Computed values

r2SCAN+U run on SrCo2P2O8 (P-3, no. 147) finished: bulk modulus B0 = 87 GPa
DFT-r2SCAN run on WZ InP finished: bulk modulus B0 = 68 GPa; vs expt.: InP (zincblende, F-43m): bulk modulus 72.3 GPa (300 K, derived from measured elastic stiffnesses)
DFT-r2SCAN run on Lu3Sb2Se (Immm, no. 71) finished: bulk modulus B0 = 73 GPa
DFT-r2SCAN run on In8Sb7As (F-43m, no. 216) finished: bulk modulus B0 = 45 GPa
DFT-r2SCAN run on Ti6ON2 (P-31m, no. 162) finished: bulk modulus B0 = 203 GPa
r2SCAN+rVV10 run on NbTaCu6Te8 (P-4m2, no. 115) finished: bulk modulus B0 = 38 GPa
r2SCAN+rVV10 run on Sc3S4 (C2/m) finished: bulk modulus B0 = 88 GPa
r2SCAN+rVV10 run on GaAlSe2 (P-6m2) finished: bulk modulus B0 = 31 GPa
DFT-r2SCAN run on Ba3VO6 (Cmc21) finished: bulk modulus B0 = 51 GPa
DFT-r2SCAN run on TiYO3F (C2/m, no. 12) finished: bulk modulus B0 = 93 GPa
DFT-r2SCAN run on Hf2ZnN (P63/mmc) finished: bulk modulus B0 = 154 GPa
r2SCAN+rVV10 run on Al2Cd5Te8 (I-4m2, no. 119) finished: bulk modulus B0 = 36 GPa
DFT-r2SCAN run on In3Pt12Mn (P4/mmm, no. 123) finished: bulk modulus B0 = 220 GPa
DFT-r2SCAN run on Al3O7P (R3m, no. 160) finished: bulk modulus B0 = 188 GPa
DFT-r2SCAN run on AlCd2CuSe4 (I-4, no. 82) finished: bulk modulus B0 = 60 GPa
DFT-r2SCAN run on AuSi (P6_3/mmc, no. 194) finished: bulk modulus B0 = 116 GPa
r2SCAN+rVV10 run on CaAs2O6 (P-31m, no. 162) finished: bulk modulus B0 = 138 GPa
DFT-r2SCAN run on Be3Co4V (R-3m, no. 166) finished: bulk modulus B0 = 202 GPa
DFT-r2SCAN run on SnGe3O8 (P3_221, no. 154) finished: bulk modulus B0 = 33 GPa
DFT-r2SCAN run on Tl2Sc2Y2O (I4/mmm, no. 139) finished: bulk modulus B0 = 83 GPa
r2SCAN+rVV10 run on SnTlY (I4_1/amd, no. 141) finished: bulk modulus B0 = 64 GPa
r2SCAN+rVV10 run on NbTlCl6 (C2/c, no. 15) finished: bulk modulus B0 = 20 GPa
DFT-r2SCAN run on HgLa3O (Imma, no. 74) finished: bulk modulus B0 = 69 GPa
DFT-r2SCAN run on Zr4MgN5 (C2/m, no. 12) finished: bulk modulus B0 = 238 GPa